Computed values

According to RPBE, a (021) slab of lanthanum monogermanide (LaGe) (Cmcm) has an adsorption energy of intact NH3 (RPBE) of -0.54 eV. At the RPBE level, the (110) L21 Co2TiGe surface shows an adsorption energy of intact NH3 (RPBE) of -0.85 eV. According to RPBE, a (010) slab of titanium niobium boride (TiNbB3) (Cmcm) has an adsorption energy of intact NH3 (RPBE) of -0.78 eV. According to RPBE, a (011) slab of Dy-Cu-Sn compound Dy3Cu4Sn4 (Immm) has an adsorption energy of intact NH3 (RPBE) of -0.87 eV. According to RPBE, a (110) slab of Co-Ni compound CoNi2 (Immm) has an adsorption energy of intact NH3 (RPBE) of -0.43 eV. At the RPBE level, a (110) slab of Gd-Hg compound Gd2Hg (I4/mmm) shows an adsorption energy of intact NH3 (RPBE) of -0.59 eV. At the RPBE level, a (001) slab of Tm-Ni-Ga compound Tm4Ni3Ga (Pmm2) shows an adsorption energy of intact NH3 (RPBE) of -0.59 eV. At the RPBE level, a (100) slab of Zr-Ni-In compound ZrNi4In (F-43m) shows an adsorption energy of intact NH3 (RPBE) of -0.89 eV. At the RPBE level, a (111) slab of Zr-Zn-In compound ZrZn2In (P4/mmm) shows an adsorption energy of intact NH3 (RPBE) of -0.75 eV. At the RPBE level, a (31-2) slab of titanium niobium carbide (TiNb4C4) (C2/m) shows an adsorption energy of intact NH3 (RPBE) of -0.59 eV. According to RPBE, a (10-14) slab of tantalum niobium carbide (TaNbC2) (R-3m) has an adsorption energy of intact NH3 (RPBE) of -0.48 eV.